| Crystal | Space group | System | Method | Remark | Result |
|---|---|---|---|---|---|
| gaseous NiBr | - | name: nickel monobromide | r2SCAN-D4//ωB97X-D3(BJ) | not checked against measurements; an electronic state is unsure | IE_v 8.57 eV |
| wz-CoO(0001) with 5.7 bridging OH nm⁻², as a model of the native oxide on cobalt | - | full inhibitor layer of acetylacetone (enol) (bound by Hacac + OH* → C5H7O2* + H2O), in-plane cell area 1.40 nm², areal density of 2.8 molecules/nm² | r2SCAN+rVV10 | - | largest opening diameter after removal of the most weakly bound molecule 4.8 Å; van der Waals surface coverage 0.83; diameter of the widest gap between adsorbed molecules 2.5 Å; mean height of the topmost atoms of the molecules above the surface 3.5 Å |
| neutral Mg atom interacting with a neutral Kr atom in vacuum | - | spin-polarized (unrestricted), lowest state found | scalar-relativistic r2SCAN | - | expectation value of S² at a separation of 3 Å 0.00; expectation value of S² at a separation of 3.25 Å 0.00; expectation value of S² at a separation of 3.5 Å 0.00; expectation value of S² at a separation of 3.75 Å 0.00 |
| diamond cubic Si | Fd-3m | Se on Si's site next to a vacancy of Si, charge +1, spin 1/2, about Cs symmetry, nucleus: Si with 3 Si at 2.36 to 2.48 Å, 3.68 Å from the atom with the most spin, mean of 2 alike | PBEsol on HSE06 geometries | the isotropic part lacks core polarization | isotropic hyperfine constant a(²⁹Si) -41.0 MHz; anisotropic ²⁹Si hyperfine constant b (A∥ = a + 2b) -2.72 MHz |